Computed values

When CH3O on CH2CHCHCH2-precovered Mo(110) (1.8 CH2CHCHCH2/nm²) (supercell area of 1.12 nm²) is calculated with RPBE//rev-vdW-DF2 (remark: the same calculation in rev-vdW-DF2 missed its lab check on clean surfaces; the layer has a lower arrangement that the search missed), the E_form (ref. CH4(g), H2O(g), H2(g)) is 0.44 eV and the ΔΔE_ads vs. clean surface (positive = weaker binding) is 0.13 eV.
We ran r2SCAN+rVV10 on rescaled r2SCAN geometries on S_i migration in ZrSi2 in #63 (at the energy minimum S displaces one Si atom and sits on its lattice site) (remark: not checked against measurements) and found that its migration energy for three-dimensional diffusion excluding zero-point energy is 2.32 eV and its ZPE-corrected 3D migration barrier (ZPE from r2SCAN) is 2.33 eV.